Computed values

| Formula | Symmetry | System | Functional | Remark | Result |
|---|---|---|---|---|---|
| wurtzite GaN | P63mc | B on Ga's site next to P on N's site, charge 0, atom: Ga with 3 N at 1.93 to 1.94 Å and 1 P at 2.23 Å, 2.2 Å from the defect | r²SCAN ΔSCF | such values missed their lab check, which had only other elements | Ga 2p core-level shift (CLS) referenced to the ideal bulk crystal -0.18 eV; initial-state Ga 2p binding-energy shift with respect to the pristine crystal 0.04 eV; screening contribution to the Ga 2p binding-energy shift with respect to the pristine crystal -0.22 eV |
| diamond cubic Si | Fd-3m, no. 227 | substitutional Ni impurity (Ni_Si), charge -2, spin 1, about C3v symmetry, nucleus: Ni with 4 Si at 2.25 to 2.26 Å, part of the defect and with the most spin | PBEsol on HSE06 geometries | not checked against measurements | ⁶¹Ni quadrupole coupling constant -25.7 MHz |
| zinc-blende SiC | - | Hf at the C position (Hf_C), 1×10²⁰ cm⁻³ defects in the +2 charge state, Hf displaced on relaxation into an interstitial–vacancy-like pair, without phonon–carrier scattering | HSE06 (partly with r²SCAN force constants) + T-matrix and Boltzmann transport | the same calculation in r2SCAN missed its lab check on dopants that give free carriers; the defect's scattering is probably a little low; from a small supercell, whose images affect the defect strongly | average phonon-defect scattering rate at 2 THz due to force-constant changes only 0.56 ns⁻¹; average phonon-defect scattering rate at 3 THz due to force-constant changes only 3.4 ns⁻¹; average phonon-defect scattering rate at 4 THz due to force-constant changes only 15 ns⁻¹; average phonon-defect scattering rate at 6 THz due to force-constant changes only 270 ns⁻¹; average phonon-defect scattering rate at 8 THz due to force-constant changes only 230 ns⁻¹; average phonon-defect scattering rate at 12 THz due to force-constant changes only 220 ns⁻¹ |
| the gas-phase dissociation Zr(OiPr)⁺ → Zr⁺ + OiPr | - | - | ωB97M-V//ωB97X-D3(BJ) | not checked against measurements; an atom's spin-orbit lowering may be too small | dissociation energy at 0 K 5.50 eV |
| gaseous Ni(CO)2 | - | - | PBE0-D3(BJ) | - | dipole moment 1.18 D; highest occupied molecular orbital eigenvalue, ε_HOMO -6.76 eV; theoretical E_LUMO − E_HOMO 4.55 eV; ZPE correction to the electronic energy 41.0 kJ/mol; S° at T = 298 K 310 J/(mol K); ω of the strongest IR band (harmonic) 2100 cm⁻¹ |
| cubic AlRu | Pm-3m, no. 221 | equitriaxial tensile stress state | DFT (PBEsol) | not checked against measurements; in r2SCAN an instability sets in before the peak | ideal hydrostatic tensile strength (first maximum of the true stress) 35.7 GPa; mean linear engineering strain at peak stress 16 % |
| C on S's site in free-standing monolayer 1T-HfS2 | - | - | r²SCAN+rVV10 with spin–orbit coupling | one charge is never the lowest in HSE06 (negative U); such values missed their lab check | (-/2-) thermodynamic transition level above the valence band edge 0.92 eV; (-/2-) thermodynamic transition level below the conduction band edge 0.64 eV; charge-state transition energy E(-1/-2) on the absolute vacuum scale -5.72 eV |
| Si dangling bond with one Ge, one O and one Si neighbour near the interface of HfO2/SiO2 on (001)-oriented Si0.5Ge0.5 strained to Si | - | 0.7 Å into the Si0.5Ge0.5 from interface 1, the upper (001) face of Si0.5Ge0.5 against SiO2, total charge 0, reaction: Si• + H2 → Si-H + H | RPBE + transition-state theory with a kT/h prefactor | one path at one site in one model; the released atom ends up bonded, not free; the same calculation in HSE06 missed its lab check | log10 of the forward rate constant (s⁻¹) from the ZPE-corrected barrier at 125 °C 3.8; log10 of the forward rate constant (s⁻¹) from the ZPE-corrected barrier at 400 °C 7.8 |